Calculated properties

1. tetragonal AgCuZnSnTe4 (I-4): HSE06 hybrid DFT theoretical ε(lowest unoccupied) − ε(highest occupied) 0.520 eV
2. orthorhombic La2OS2 (Cmc21), (010) face, 22.9 Å thick film: DFT-LDA electron affinity 3.1 eV
3. trigonal Hf5NbC3 (P31m): PET-OMat-S (machine-learned potential) compression modulus 145 GPa
4. monoclinic SrSb2 (P21/m): EV93 density of states N(E) averaged over approximately EF ± 0.2 eV 0.077 states/eV per atom
5. Mg2Pd4Sn3, (001) film, film thickness ca. 9 Å, {0001} surface in the underlying hexagonal setting, Si substitution at the outermost Sn positions: HSE06 hybrid DFT (remark: doubtful) work function φ 5.0 eV
6. orthorhombic indium orthotantalate (InTaO4) (Pnc2), neutral Ta_In center, 24-atom simulation cell: RS-DDH (remark: doubtful: the moment doesn't fit the electron count, so bands are partly filled on this k-mesh) theoretical widest band gap in the vicinity of the Fermi level 4.157 eV, theoretical ε(lowest unoccupied) − ε(highest occupied) 0.000 eV, total magnetic moment per cell 1.5 μ_B, largest single-site spin moment (m_max) 0.696 μ_B
7. orthorhombic V3Cu (Cmmm), (100) face, 9.2 Å thick film: HISS density of states N(E) averaged over approximately EF ± 0.2 eV 0.479 states/eV per atom
8. monoclinic RhCo (P2/m), (001) face, 12.6 Å thick film: PET-OMat-S (machine-learned potential) E_surf 1.9 J/m2
9. Zr4Ta2Si4C (C2/m): AM05 (remark: doubtful: it includes the strain energy of another functional's geometry) heat of formation -0.5 eV per atom
10. Pd5Au (Cmmm), (010) surface, 11.7 Å film: WC density of states N(E) averaged over approximately EF ± 0.2 eV 1.760 states/eV per atom
11. NbPd9Ag2 (P4/mmm), In substituting for Pd (site 1 of 4), 1 in 18: HSE06 hybrid DFT density of states N(E) averaged over approximately EF ± 0.4 eV 0.509 states/eV per atom
12. rhombohedral Al4Zr2C5 (R-3m), B_C center (next to 5 Al), 1 of 15 replaced: DFT (PBEsol) density of states N(E) averaged over approximately EF ± 0.4 eV 0.219 states/eV per atom
13. rhombohedral Sc4AuZnGa2 (R-3m), neutral V_Ga center, 32-atom simulation cell: r2SCAN+D3(BJ)+SOC density of states N(E) averaged over approximately EF ± 0.4 eV 0.660 states/eV per atom
14. marrite (AgPbAsS3), I_S center (3-fold site), 1 of 12 replaced: SevenNet-l3i5 (machine-learned potential) ΔE_sub 0.2 eV
15. monoclinic Ga4C3 (C2/m): LAK optical absorption threshold at 10 per micron 2.933 eV, 589 nm reflectivity 28.76 %, index of refraction n for 589 nm light 3.312, imaginary part of the refractive index at 589 nm 0.056, index of refraction n for 193 nm light 2.506, imaginary part of the refractive index at 193 nm 1.936
16. rhombohedral Ti3AlC (R-3m), Cl_C center, 1 of 7 replaced: r2SCAN meta-GGA density of states N(E) averaged over approximately EF ± 0.4 eV 0.806 states/eV per atom